First-principles data

When monoclinic rubidium cerium chromium oxide RbCeCr2O8 (C2/m) is calculated with r²SCAN+U, the effective mass of electrons is 1.90 m₀. When tetragonal thallium calcium fluoride Tl2CaF4 (I4/mmm) is calculated with r2SCAN, the effective mass of electrons is 0.56 m₀. We ran r²SCAN+rVV10 on defect chalcopyrite cadmium aluminum selenide (I-4) and found that its effective mass of electrons is 0.22 m₀. When orthorhombic lanthanum magnesium sulfide La2MgS4 (Pnma) is calculated with r²SCAN+rVV10, the effective mass of electrons is 1.20 m₀. When alluaudite-type NaCdIn2(PO4)3 is calculated with r2SCAN, the effective mass of electrons is 0.45 m₀. We ran r²SCAN+rVV10 on Zn3BeTe4 (I-42m) and found that its effective mass of electrons is 0.28 m₀. When monoclinic potassium thallium mercury fluoride KTlHg2F8 (P2/m) is calculated with r2SCAN, the effective mass of electrons is 0.61 m₀. When CuAsOSe (P21) is calculated with r2SCAN, the effective mass of electrons is 1.10 m₀. We ran r2SCAN on RbYMo2O8 (P-3m1) and found that its effective mass of electrons is 1.70 m₀. We ran r2SCAN on orthorhombic rubidium lead fluoride Rb2PbF4 (Pbam) and found that its effective mass of electrons is 1.10 m₀. We ran r2SCAN on monoclinic lithium hafnium fluoride Li5Hf2F13 (C2/m) and found that its effective mass of electrons is 4.80 m₀. We ran r2SCAN on hexagonal samarium trihydride (P-3c1) and found that its effective mass of electrons is 0.46 m₀.